Computed values

According to DFT (PBEsol), a neutral native Si interstitial in La₃Pt₂Si₄ (C2/m) (27-atom cell) has a DOS near E_F (about ±0.4 eV) of 0.548 states/eV per atom.
According to MS-B86bl, Zr3Ti2Pt (Cmmm) has a DOS near E_F (about ±0.4 eV) of 1.167 states/eV per atom.